DFT (PBEsol) predicts that substitutional Cu on the Co sublattice at the Σ3 (112)[1-10] symmetric tilt boundary in fluorite CoSi2 (segregant areal density 0.96 nm^-2) (remark: not checked against measurements) has a segregation energy from the same sort of site in bulk CoSi2 (negative if bound) at the most stable site of -0.22 eV.